formula  space group  system  method  result
PdGeSi  I4mm  -  LAK  DOS within ~0.2 eV of EF 0.376 states/eV per atom; Fermi-surface average of vF 9.088 10⁵ m/s
Cu3Sn4  C2/m  +2.25% shear strain between [100] and [010]  r²SCAN+D3(BJ)-ATM  DOS within ~0.2 eV of EF 0.337 states/eV per atom; energy relative to the unstrained structure 1.102 meV/atom; shear stress τ 0.772 GPa
TaAs2  P4/nmm  -  mBEEF  DOS within ~0.2 eV of EF 0.330 states/eV per atom
Ta-Pd compound Ta3Pd  Pm-3n  -  TM  DOS within ~0.2 eV of EF 1.066 states/eV per atom
Sc-Pt-Zn compound ScPtZn  I4mm  -  WC  DOS within ~0.2 eV of EF 0.377 states/eV per atom; Fermi-surface average of vF 4.728 10⁵ m/s
Ti-Co-Al compound Ti2CoAl  F-43m  -  DFT-PBEsol  DOS within ~0.2 eV of EF 1.029 states/eV per atom; Fermi-surface average of vF 1.442 10⁵ m/s; spin polarization near EF 98.86 %; maximum spin magnetic moment on a single atom 1.119 μB
Ti4AgAl3  I4/mmm  -  DFT (LDA)  DOS within ~0.2 eV of EF 0.828 states/eV per atom
Y-Cu-Pd-In compound YCuPdIn  F-43m  in the unit cell of YPtPdIn  WC  DOS within ~0.2 eV of EF 0.597 states/eV per atom; Fermi-surface average of vF 5.603 10⁵ m/s
Y-Pd-Ga compound YPd2Ga  P63/mmc  at p = 9 GPa  MN12-SX  DOS within ~0.2 eV of EF 0.417 states/eV per atom
strontium gallium phosphide (SrGaP)  P4/nmm  -  LDA (VWN)  DOS within ~0.2 eV of EF 0.210 states/eV per atom
Au2PSe4  I-42m  in the unit cell of Cu2PSe4  DFT-r2SCAN  DOS within ~0.2 eV of EF 0.659 states/eV per atom
V-Pd compound V4Pd  I4/mmm  -  DFT-r2SCAN  DOS within ~0.2 eV of EF 1.107 states/eV per atom
TiIrAgCu  F-43m  on the lattice of TiIrPdCu  DFT-r2SCAN  DOS within ~0.2 eV of EF 0.591 states/eV per atom; Fermi-surface average of vF 4.413 10⁵ m/s
Ta2Nb2CN  Pm  -  DFT-HSE06  DOS within ~0.2 eV of EF 0.327 states/eV per atom
IrAg2CuAl4  P3m1  -  vdW-DF3-opt2  DOS within ~0.2 eV of EF 0.232 states/eV per atom
gallium silicide (Ga2Si)  C2/m  -  DFT (LDA)  DOS within ~0.2 eV of EF 0.372 states/eV per atom
LaTiP2  R-3m  -  DFT-PBEsol  DOS within ~0.2 eV of EF 0.541 states/eV per atom; Fermi-surface average of vF 4.223 10⁵ m/s
magnesium lead tin selenide (MgPb3SnSe5)  R3m  in the unit cell of MgPb3SnS5  DFT (LDA)  DOS within ~0.2 eV of EF 0.030 states/eV per atom
Ag-Al compound AgAl  Cmcm  in the unit cell of AgSn  r²SCAN+D3(BJ)-ATM  DOS within ~0.2 eV of EF 0.362 states/eV per atom; Fermi-surface average of vF 9.969 10⁵ m/s
Pd2Ag2Al  I4/mmm  +3% shear strain between [100] and [001]  WC  DOS within ~0.2 eV of EF 0.293 states/eV per atom; energy relative to the unstrained structure 3.415 meV/atom; shear stress τ 2.459 GPa
Hf-Cu-Zn compound HfCu4Zn  F-43m  -  DFT-r2SCAN  DOS within ~0.2 eV of EF 0.172 states/eV per atom
Ga3AlP2Sb2  P3m1  -  DFT-HSE06  DOS within ~0.2 eV of EF 0.018 states/eV per atom; Hill shear modulus 40.55 GPa; E_VRH 100.9 GPa; elastic stiffness c11 121.2 GPa; elastic stiffness c12 39.32 GPa; elastic stiffness c13 29.18 GPa
calcium yttrium selenide (CaYSe2)  R-3m  -  DFT-r2SCAN  DOS within ~0.2 eV of EF 0.364 states/eV per atom; Fermi-surface average of vF 6.353 10⁵ m/s; polarization-averaged intraband plasma energy 4.416 eV; basal-plane Drude plasma energy ħω_p 4.768 eV; unscreened plasma frequency along c 3.609 eV; ρ0λ averaged over transport directions 18.51 10⁻¹⁶ Ω m²
Ti-Ru-Co-Ga compound TiRuCoGa  F-43m  at p = 4 GPa  BEEF-vdW  DOS within ~0.2 eV of EF 0.143 states/eV per atom
TaAu5  C2/m  +1.5% biaxial strain in the (001) plane  DFT (LDA)  DOS within ~0.2 eV of EF 0.477 states/eV per atom; energy relative to the unstrained structure 5.612 meV/atom; average in-plane stress (tensile positive) 3.520 GPa
Ti-Pt-Al compound TiPt4Al3  P4/mmm  in the unit cell of TiRh4Al3  DFT-PBEsol  DOS within ~0.2 eV of EF 0.539 states/eV per atom
Mg-Ir-Sn compound MgIr2Sn2  P-3m1  (11-20)-plane biaxial strain: +1.5%  DFT-r2SCAN  DOS within ~0.2 eV of EF 0.374 states/eV per atom; energy relative to the unstrained structure 6.073 meV/atom; average in-plane stress (tensile positive) 3.388 GPa
Ta-Ni-Zn compound TaNi6Zn  P-6m2  -  DFT-r2SCAN  DOS within ~0.2 eV of EF 0.660 states/eV per atom
Pt-Zn compound PtZn2  I4/mmm  -  rMS-RPBEl  DOS within ~0.2 eV of EF 0.382 states/eV per atom; Fermi-surface average of vF 6.844 10⁵ m/s
Zr-Rh-Pd-Cu compound ZrRhPdCu  Pmmm  -  DFT-PBEsol  DOS within ~0.2 eV of EF 0.204 states/eV per atom; Fermi-surface average of vF 4.056 10⁵ m/s
Sc2HfN  Immm  +2.4% biaxial strain in the (001) plane  r²SCAN+SOC  DOS within ~0.2 eV of EF 0.725 states/eV per atom; Fermi-surface average of vF 2.714 10⁵ m/s
Hf2V2CN2  Imm2  -  DFT-PBEsol  DOS within ~0.2 eV of EF 0.571 states/eV per atom; Hill shear modulus 131.2 GPa; E_VRH 332.3 GPa; isotropic Poisson ratio (VRH) 0.266; speed of sound (longitudinal, polycrystalline) 6.331 km s⁻¹; S-wave velocity of the polycrystalline material 3.573 km s⁻¹